Calculated properties

amorphous GaZnO_x (Ga/Zn = 1/1), O atom (bonded to 1 Ga and 2 Zn; 3.21 Å from the defect) at interstitial H (charge -1; as a hydroxyl; nearest metals Zn at 2.6 Å, Ga at 2.6 Å, Zn at 2.7 Å, Zn at 2.8 Å and Ga at 2.9 Å) / r2SCAN meta-GGA (remark: such values missed their lab check; a learned potential made the glass; metals trap two of the electrons; the sign means little, as η is near 1) / ¹⁷O quadrupole coupling constant (C_Q): -3.75 MHz / asymmetry η_Q of the quadrupole coupling tensor: 0.96
gas-phase reaction RhCl3 + H2O2 → Rh(OOH)Cl2 + HCl / PW6B95-D3(BJ)//ωB97X-D3(BJ) (remark: the same calculation in ωB97M-V missed its lab check on activation energies; the saddle lies below the separated products; a ground state's spin is unsure) / enthalpy barrier at 298 K with respect to the free reactants on the singlet potential energy surface: -32.7 kJ/mol
amorphous InGaO_x (In/Ga = 2/1), In atom (bonded to 5 O and 1 H; to 5 O without the defect; 2.28 Å from the defect) at interstitial H (charge -1; as H on metal; nearest metals In at 1.9 Å, In at 2.0 Å, In at 2.3 Å, Ga at 3.2 Å and In at 3.3 Å) / LAK on r2SCAN geometries (remark: such values missed their lab check, which had only other elements; a learned potential made the glass; usually not the lowest form at this charge) / ¹¹⁵In nuclear quadrupole coupling constant (C_Q): 338 MHz
SiH3Cl adsorbed on Co-precovered (5.4 nm⁻²) Si-terminated CoSi2(111), surface cell area 1.12 nm² / rev-vdW-DF2 (remark: an adsorbed state may be short-lived; it may split as it lands) / Bader charge on the adsorbate (net): -0.12 e / ΔΦ_ads: 0.19 eV / ω_max of the adsorbate (harmonic): 2127 cm-1
a W vacancy near the interface of amorphous HfO2 on monolayer WS2, 3.1 Å into the monolayer WS2 from interface 2, at a site bonded to 6 S / r2SCAN+rVV10 (remark: one site in one model; includes a wider rearrangement of the stack; the carrier is trapped on other atoms nearby; not converged with the cell's size; the same calculation in HSE06 missed its lab check) / effective correlation energy U for defect charge q = +2: 0.35 eV
wurtzite GaN [P63mc], B on Ga's site next to Fe on Ga's site, net spin 4 μB at charge +1 and 5 μB at charge 0 / r2SCAN + one-dimensional multiphonon theory with HSE06 coupling (remark: may be a broken-symmetry spin state; from an extrapolated curve; such values missed their lab check badly, and real capture can be far faster) / hole capture cross section by direct multiphonon emission at 300 K for the defect in charge state 0: 4.5e-17 cm²
diamond (C), pair made of a substitutional O atom and a substitutional Mg atom (O_C–Mg_C), defect charge +2, total spin 1, approximate point group C3v / HSE06 hybrid DFT / spin population summed over all C atoms: 1.87 electrons / spin population summed over all Mg atoms: 0.13 electrons / spin population summed over all O atoms: 0.00 electrons
amorphous phase of In-Ga-Zn-O with 1:3:6 cation stoichiometry, Zn atom (bonded to 4 O; 3.04 Å from the defect) at an O vacancy (charge +2; the missing O was bonded to 1 In and 3 Zn; nearest metals Zn at 2.2 Å, Zn at 2.2 Å, Zn at 2.3 Å, In at 2.4 Å and Zn at 3.0 Å) / r2SCAN meta-GGA (remark: not checked against measurements; a learned potential made the glass; includes a lasting rearrangement of the glass; without the cell's charged background, about 0.2 eV higher per unit of positive charge; with the core hole its sign may differ) / initial-state contribution to the Zn 1s binding energy shift from the average over Zn atoms in the defect-free film: 0.05 eV / change in the atom's initial-state Zn 1s binding energy on introducing the defect: 0.57 eV
fluorinated monoclinic HfO2(-111) at a coverage of 18.3 F nm⁻², one impact of a neutral 25 eV Xe atom, normal impact, in-plane distance from the aim point 1.14 Å for F (height 1.0 Å) and 1.30 Å for Hf (depth 0.5 Å), sample at 0 K, depths referenced to the topmost host atom, negative outward / r2SCAN molecular dynamics (remark: the total energy wasn't well conserved; one trajectory, not a mean) / E_k(slab) after 1.3 fs: 0.00 eV / E_k(slab) after 11.6 fs: 0.00 eV / E_k(slab) after 22.3 fs: 0.04 eV / E_k(slab) after 33.1 fs: 0.89 eV / E_k(slab) after 47.1 fs: 2.72 eV / E_k(slab) after 63.2 fs: 6.54 eV
gaseous Ni(CO)(PF3), name: carbonyl(trifluorophosphine)nickel / binary-encounter-Bethe (BEB) theory on Hartree-Fock orbitals with an ωB97M-V threshold (remark: not checked against measurements; its ionization threshold is unsure) / electron-impact total ionization cross section (TICS) at 8 eV: 0.00557 Å²
the first transition state in the aqueous cleavage of the Si-Ge bond of Si(OH)2F-GeH3 (a cluster model of SiGe) by HF, 3 further explicit waters, etchant at 1 mol/L, associative path; at this point: Si-F forms and 2 H transfers / B3LYP-D4/C-PCM / Si–Ge(leaving group) distance: 2.377 Å / unsigned wavenumber of the imaginary mode: 166 cm-1 / internuclear distance of the nascent Si–F bond: 2.271 Å / angle of the bond being formed to the leaving-group bond: 81 deg
rhombohedral LaAlO3 [R-3c], Au on La's site, in the growth that favours it most, with chemical potentials relative to the elements of 0 eV for Au and -8.14 eV for La / r2SCAN with HSE06 band edges (remark: not checked against measurements) / E_f(q = +2, E_F = E_VBM): 2.87 eV / E_f(q = -1, E_F = E_VBM): 5.52 eV / E_f(q = -2, E_F = E_VBM): 7.26 eV / E_f(q = -3, E_F = E_VBM): 12.15 eV / defect formation energy at mid-gap: 1.94 eV
PbZrO3 [Pbam], Re on Pb's site, on the 4h site with 8 O neighbours at a mean 2.73 Å / HSE06 hybrid DFT / d_NN(Re–O) at q = +5: 1.68 Å / distance of the Re atom from the lattice site, charge +5: 0.52 Å / d_NN(Re–O) at q = +4: 1.68 Å / distance of the Re atom from the lattice site, charge +4: 0.52 Å / d_NN(Re–O) at q = +3: 1.92 Å / distance of the Re atom from the lattice site, charge +3: 0.77 Å
AlN, pair made of a Sc dopant on an Al site and a Ga dopant on an Al site (Sc_Al–Ga_Al), net charge 0 e / r2SCAN meta-GGA (remark: such values missed their lab check) / initial-state shift in N 1s core-electron binding energy (ΔCEBE) from its perfect-crystal value, for a single atom 4.3 Å from the defect center: 0.29 eV
pseudomorphic Al0.25Ga0.75N on GaN(0001), Ga atom (bonded to 3 N at 1.95 to 2.00 Å; 1.9 Å from the defect's centre; 6.3 Å into the GaN from the interface at the Ga face (0001) of GaN) at an N vacancy (charge 0; spin moment 1 μB; 6.2 Å into the GaN from the interface at the N face (000-1) of GaN) in a stack / r2SCAN ΔSCF on HSE06 geometries (remark: atoms' shifts narrowly missed their lab check; one small model of the interface; the alloy is an ordered stand-in; the mean of any spin-split line; includes a move of the unpaired electrons, which photoemission may not show) / Ga 2p binding energy minus its average over interior sites of the GaN without the defect: -0.26 eV
(2×1) phase of H-covered Ge(001), reaction Ge2H6(g) + H* → GeH3* + GeH4(g) (exchange with a surface group; the molecule's Ge atom gives one of its own H atoms to the leaving group, and takes the surface's) at a surface Sn atom next to Ge, 2.56 nm² surface cell / HSE06-D3(BJ)//r2SCAN+rVV10 (remark: not checked against measurements; a lower path may exist; the path's product lies well above the lowest) / energy barrier of the reverse surface reaction, from adsorbed products: 0.73 eV
amorphous InZnO_x (In/Zn = 5/1), O atom (neighbours In at 2.10 Å (which has 5 O), In at 2.11 Å (6 O), In at 2.15 Å (5 O)), melt-quench model no. 7, without defects, 1 eV smearing, energy calibration from the experimental ZnO peak position / r2SCAN with half a core hole (remark: not checked against measurements; a learned potential made the glass) / σ_peak (O K-edge absorption, 1st of 4 peaks): 1.04 Mb / oxygen K-edge photoabsorption cross section at peak 2 of 4: 0.90 Mb / O K-edge XANES peak cross-section (peak 3 of 4): 0.49 Mb / σ_peak (O K-edge, peak 4 of 4): 0.45 Mb
amorphous Ga-Zn oxide (Ga:Zn = 1:2), O atom (bonded to 1 Ga and 2 Zn; 3.01 Å from the defect) at interstitial H (charge -1; as a hydroxyl; nearest metals Zn at 2.4 Å, Zn at 2.5 Å, Zn at 2.6 Å, Zn at 2.6 Å and Ga at 3.2 Å) / r2SCAN meta-GGA (remark: such values missed their lab check; a learned potential made the glass; metals trap two of the electrons, and in HSE06 such forms are almost never as stable as charge +1; includes a lasting rearrangement of the glass) / ¹⁷O quadrupole coupling constant (C_Q): 4.42 MHz / asymmetry η_Q of the quadrupole coupling tensor: 0.48
Si [Fd-3m], interstitial Ru at the 90° Shockley partial, Burgers vector 1/6⟨112⟩, line along ⟨110⟩, glide plane (111), core structure: glide set, with the single-period reconstruction, one defect per 15.4 Å of line / dielectric-dependent r2SCAN hybrid on r2SCAN geometries (remark: the same calculation in r2SCAN missed its lab check) / dislocation binding energy of the defect with charge 0, positive if attractive: 1.14 eV
corundum (Al2O3), Co dopant on an Al site (Co_Al), μ_tot(q = -1) = 3 μB, μ_tot(q = -2) = 2 μB / HISS + one-dimensional multiphonon theory with HSE06 coupling (remark: such values missed their lab check badly, and real capture can be far faster) / electron-capture cross section of the -1 charge state at 300 K, direct multiphonon process: 6.1e-19 cm²
Si0.5Ge0.5(100)-(2×1), with one H on each dimer atom, etch step (*Si)SiH3 + *Ge-H → *Si-*Ge + SiH4(g) (SiH4 leaving, with a neighbour's H; once the site has reacted with 2 H2), at the Si that starts bonded to H at 1.48, H at 1.49, H at 1.49 and Si at 2.35 Å, whose 2.35 Å bond breaks, 1.22 nm² cell / HSE06-D3(BJ)//r2SCAN+rVV10 (remark: its k-points omit Γ, so the gap may be too wide; one random arrangement of the alloy) / calculated E_gap (thin slab, incl. surface states, before reaction): 2.21 eV / E_HOMO (slab, before reaction, vs. vacuum): -5.31 eV / E_LUMO − E_vac of the slab before reaction: -3.10 eV / calculated E_gap (thin slab, incl. surface states, TS): 0.95 eV
RuH(PF3)2* dissociation into RuH(PF3)* and PF3* on the Al/Ru-terminated RuAl(110) surface / r2SCAN+rVV10//rev-vdW-DF2 (remark: the same calculation in rev-vdW-DF2 missed its lab check; the slab's lower magnetic state isn't used) / forward activation barrier from the adsorbed reactant: 0.36 eV
Mo3Al [Pm-3n], vanadium dopant on a Mo site / optB86b-vdW on r2SCAN geometries (remark: not checked against measurements) / solution energy of V relative to bulk V and bulk Mo: -0.15 eV
GaP(110) (clean surface), reaction GaCl3(g) → GaCl2* + Cl* (dissociative adsorption; GaCl2 goes to the P atom and Cl to the Ga atom) at two bonded surface atoms (bare Ga and bare P), 1.25 nm² supercell / rev-vdW-DF2//r2SCAN+rVV10 (remark: not checked against measurements) / initial-state adsorption energy ΔE_ads (negative if energetically favourable): -2.26 eV / reaction energy relative to the separated reactants: -1.70 eV
gaseous PtCl4(CO)2 / ωB97X-D3(BJ) / electric dipole moment: 0.00 D
TiN [Fm-3m], ordered alloy formed by replacing 1 out of every 8 Ti atoms with Co, neutral Ti7CoN8 cell of symmetry Fm-3m / DFT (PBEsol) / average lattice constant a (per host unit cell): 4.196 Å
O_i at the (10-11) twin boundary in WC-type TaN, 1 solute atom per 0.90 nm² / RPBE (remark: not checked against measurements) / E_seg at the most stable site, relative to a bulk TaN interstitial site (negative = bound): -2.91 eV
GeS2 (amorphous), reaction Ge-S + H2 → Ge-H + H-S of one molecule with one Ge-S bond, minimum over the sampled bonds of this type / rev-vdW-DF2 on r2SCAN+rVV10 geometries (remark: barely checked against measurements; a learned potential made the glass; probably about 0.2 eV too low, to judge by coupled cluster on molecules; a higher saddle may lie on the way) / transition-state energy relative to the gas-phase molecule and pristine glass: 0.61 eV
amorphous phase of In-Ga-Zn-O with 3:2:1 cation stoichiometry, O atom (neighbours Ga at 1.83 Å (which has 4 O), Zn at 1.86 Å (4 O), In at 2.17 Å (6 O); 2.95 Å from the defect) at an O vacancy (charge 0; the missing O was bonded to 2 In and 1 Zn; nearest metals In at 1.6 Å, In at 2.3 Å, Ga at 2.8 Å, Zn at 2.9 Å and Ga at 3.4 Å), 1 eV line broadening, absolute energy scale set by the measured peak of ZnO / LAK with a full core hole on r2SCAN geometries (remark: such values missed their lab check; a learned potential made the glass) / oxygen K-edge XAS onset (0.25 Mb cross-section threshold): 532.12 eV / O K-edge absorption centroid position in the 528–548 eV window: 538.47 eV / O K-edge NEXAFS peak position (1st of 4): 534.6 eV / O K-edge XAS peak position (peak 2 of 4): 538.2 eV / hν at O K-edge XAS peak 3 of 4: 542.4 eV / O K-edge XAS peak position (4th of 4 peaks): 546.0 eV
dissociation of adsorbed SiH3Cl into SiH2Cl* and H* on the Ru/Si-terminated (110) surface of CsCl-type RuSi at a Cl precoverage of 7.2 nm⁻², surface cell area 0.97 nm² / rev-vdW-DF2 (remark: this method missed its lab check on clean surfaces' barriers; the surface itself rearranges; the layer rearranges into a higher form than its reference, and a lower one may exist) / reverse activation barrier from the separately adsorbed products: 0.33 eV / transition-state level on the energy profile, with the gas-phase reactant as zero: -0.55 eV / transition-state energy relative to that on the clean surface, both referenced to the gas phase: 0.80 eV
amorphous InGaO_x (In/Ga = 1/5), Ga atom (bonded to 5 O at 1.88 to 2.08 Å), undefected host, quenched structure no. 7 / HSE06 on r2SCAN geometries (remark: such values missed their lab check; a learned potential made the glass) / ⁷¹Ga quadrupole coupling constant (C_Q): -9.1 MHz
Ni monomer at a close-packed step on Ag(100) / transition-state theory on r2SCAN+rVV10 (remark: this method missed its lab check on barriers; the adatom is metastable, as it's lower once it enters or rearranges the surface; functionals disagree on its spin) / hop frequency per pathway on the terrace at 25 °C: 7.4 s⁻¹ / hop frequency per pathway on the terrace at 100 °C: 1700 s⁻¹ / hop frequency per pathway on the terrace at 250 °C: 830000 s⁻¹ / hop frequency per pathway on the terrace at 400 °C: 2.6e+07 s⁻¹